First-principles data

1. α-cristobalite SiO2(101) slab bearing 4.9 single silanols (≡Si-OH) per square nanometer of surface, band of the O-H stretch of hydrogen-bonded OH bonded to Si (one mode per cell) at the reacting site after the step O-H* + Hf(MeCp)2Me(OMe) → O-Hf(MeCp)Me(OMe)* + MeCpH, slab model with a cell area of 1.6 nm²: r2SCAN+rVV10 (remark: such values missed their lab check in r2SCAN+rVV10; the product may have lower forms; rough for a hydrogen-bonded group) anharmonic frequency (Morse estimate) 2969 cm-1